Calculated properties

Compound, System, Functional, Remark, ⁴³Ca hyperfine tensor eigenvalue of smallest absolute value [MHz], Ca-43 hyperfine principal value with the intermediate modulus [MHz], ⁴³Ca hyperfine tensor eigenvalue of largest absolute value [MHz]
GaN, "Li-Ca pair (Li_Ga–Ca_Ga), charge -2, spin 1/2, about Cs symmetry, nucleus: Ca with 5 N at 2.19 to 2.93 Å, part of the defect, 2.19 Å from the atom with the most spin", HSE06, the isotropic part lacks core polarization, -18.5, -18.7, -39.0